First-principles data

crystal; space group; case; method; remark; surface energy [J/m²]
trigonal Cd1 Hg1 S1 Te1 (11-20); No. 156; film 6.6 angstroms in thickness; LDA; doubtful: it includes the strain energy of another functional's geometry; 0.34
beta-brass (CuZn); -; (110) surface plane, film 10.3 angstroms in thickness; PBEsol; -; 1.38
tetragonal Li1 Ni1 O2 (001); No. 141; film 4.2 angstroms in thickness; MACE-MPA-0 (machine-learned potential); -; 1.23
SnC; Pnnm; (001) surface, 7.1 Å film; PBEsol; -; 0.73
triclinic Al4 Mg1 (010); No. 2; film 4.7 angstroms in thickness; PET-OMAD-S (machine-learned potential); doubtful; 1.00
wurtzite CdS; P63mc; (11-20) surface, 10.3 Å film; PBE+D3; doubtful: it includes the strain energy of another functional's geometry; 0.54
orthorhombic Al3 Cu1 Pt1 Ti1 (010); No. 38; film 7.4 angstroms in thickness; EAM (force field); -; 1.32
hexagonal Mo1 N2 Zr1 (11-20); No. 187; film 8.8 angstroms in thickness; PET-MAD-S 1.6 (machine-learned potential); -; 2.36
tetragonal Ga1 Sb1 (100); No. 119; film 16.6 angstroms in thickness; PBEsol; doubtful: it includes the strain energy of another functional's geometry; 0.47
trigonal Al3 Ga1 N3 P1 (11-20); No. 156; film 8.3 angstroms in thickness; PBE; -; 0.81
ZrGeO4; Cmmm; (010) surface, 6.7 Å film; PBE; doubtful: it includes the strain energy of another functional's geometry; 0.74
MgZnF4; Cmmm; (100) surface, 13.4 Å film; LDA+U; doubtful: it includes the strain energy of another functional's geometry; 0.76
rhombohedral ordered Ga₀.₅Al₀.₅Sb (11-20); No. 160; film 8.8 angstroms in thickness; PBEsol+D3; doubtful: it includes the strain energy of another functional's geometry; 0.75
orthorhombic Cu1 Li1 Nb1 Zr1 (010); No. 25; film 10.9 angstroms in thickness; r2SCAN; doubtful: it includes the strain energy of another functional's geometry; 1.42
zinc blende BP (110); -; film 6.4 angstroms in thickness; LAK; doubtful: it includes the strain energy of another functional's geometry; 2.07
C14 Laves phase NbFe₂ (10-10); -; film 8.1 angstroms in thickness; LDA; doubtful: it includes the strain energy of another functional's geometry; 3.63